According to MACE-MPA-0 (machine-learned potential), Hg4SSeTe2 [P2/m] has a volume per atom of 26.4 A^3/atom.

According to PBEsol, B2Co2MnNi [Cm, No. 8] has a volume per atom of 8.5 A^3/atom.